- hexagonal CoAgCu2 (space group P-6m2, no. 187): DFT-PBEsol speed of sound (longitudinal, polycrystalline) 4.896 km s⁻¹, polycrystalline transverse sound velocity 2.356 km s⁻¹, Debye temperature (elastic) 338.7 K
- rhombohedral CoNiSi4 (space group R-3m, no. 166): DFT (r2SCAN) formation energy from the elements -0.43 eV atom⁻¹
- WMoSeTe3 (space group P3m1), V substituting for W, 1 in 4: rev-vdW-DF2 substitution energy -0.51 eV
- NaI (space group Fm-3m), (110) surface, 11.3 Å film: HSEsol theoretical smallest valence-to-conduction band gap at the same k-point 4.145 eV [lab value: bulk NaI (Fm-3m): band gap 5.9 eV (300 K, Tl-activated scintillator)]
- ScBi3S2Se2Te2, atomically thin sheet: DFT (LDA) (remark: doubtful) directionally averaged hole effective mass (harmonic mean) 0.708 mₑ
- cubic Ir4In5Ga3 (space group P-43m, no. 215), substitutional tin on the gallium site, 1-in-6 replacement: TPSS (remark: doubtful: it includes the strain energy of another functional's geometry) substitution energy -0.10 eV
- tetragonal Rb4SrMgZn2F12 (space group I4/mmm, no. 139): PBE+D4 electron effective mass m* 0.57 mₑ
- rhombohedral InAlPSb(11-20) surface (space group R3m, no. 160), 8.5-Å-thick slab: revPBE electron affinity (EA) 3.89 eV